Formula, Space group, Case, Method, Result
tetragonal AuPd2Tl, "P42/mmc, #131", at 4 GPa, r2SCAN, volume change -2.694 %
tetragonal AgBGaKO4, "I-4, #82", -, vdW-DF-cx, calculated lowest direct bandgap 2.083 eV